Simulation summary

Q: What does r2SCAN meta-GGA give for Sr3Ir2O9 (R-3c)?
A: The shear modulus is 19.8 GPa, the Young's modulus is 55.4 GPa, the Poisson ratio is 0.40, the density is 7.21 g/cm³, the hydrostatic bulk modulus is 90.0 GPa and the universal anisotropy index is 24.

Task: estimate the r2SCAN meta-GGA result for LaAg6Zn2 (P4/mmm).
Answer: electrons per atom (filled shells, La 5d) 2.5, band centre from the Fermi level (filled shells, La 5d) -1.98 eV, electrons per atom (filled shells, La 4f) 0.1, band centre from the Fermi level (filled shells, La 4f) -1.60 eV, electrons per atom (filled shells, Ag 4d) 9.9 and band centre from the Fermi level (filled shells, Ag 4d) -4.85 eV

Task: estimate the r2SCAN+rVV10 result for Ra3Mg2As4 (C2/m).
Answer: electrons per atom (filled shells, As 4s) 1.8, band centre from the Fermi level (filled shells, As 4s) -10.06 eV, electrons per atom (filled shells, As 4p) 4.7 and band centre from the Fermi level (filled shells, As 4p) -2.02 eV

Task: estimate the r2SCAN meta-GGA result for Sc4Mo2Ge3C3 (C2/c).
Answer: energy of formation -0.68 eV per atom

Q: What does r2SCAN meta-GGA give for PdAgZn4 (C2/m)?
A: The plasma frequency is 7.87 eV, the rms Fermi velocity is 12.1 ×10⁵ m/s, the resistivity times mean free path is 9.80 ×10⁻¹⁶ Ω m², the lowest plasma frequency is 6.99 eV, the highest plasma frequency is 8.36 eV and the resistivity times mean free path along best axis is 8.74 ×10⁻¹⁶ Ω m².

Q: What does r2SCAN meta-GGA give for Pa5Zr (C2/m)?
A: The width of hyperbolic range is 0.00 eV and the mean interband ε2 from 800 to 2500 nm is 99.

Task: estimate the r2SCAN meta-GGA result for RbKLi2S2 (P4mm).
Answer: distance to the next valence band 0.00 eV

Q: What does r2SCAN+rVV10 give for CsPuHBr6 (P1)?
A: The net moment is 0.00 μB per atom.

Q: What does r2SCAN meta-GGA give for SrCaPdAu (F-43m)?
A: The mean Bader charge (Sr) is 1.32 e, the mean Bader charge (Ca) is 1.37 e, the mean Bader charge (Pd) is -1.33 e and the mean Bader charge (Au) is -1.36 e.

Q: What does r2SCAN+rVV10 give for NaI·H2O (Pmma)?
A: The nearest neighbours (O–H) is 0.98 Å, the nearest neighbours (Na–O) is 2.35 Å and the nearest neighbours (H–I) is 2.61 Å.

Q: What does r2SCAN+rVV10 shifted to the HSE06 gap give for Sr2ErPaS6 (P2_1/c)?
A: The refractive index at long wavelengths is 2.37, the electronic permittivity is 5.61, the refractive index at 589 nm is 2.51, the birefringence at long wavelengths is 0.025, the birefringence at 589 nm is 0.029 and the Abbe number is 12.

Task: estimate the r2SCAN meta-GGA result for Sc4SiN3 (P6_3/mmc).
Answer: volume 13.2 Å³ per atom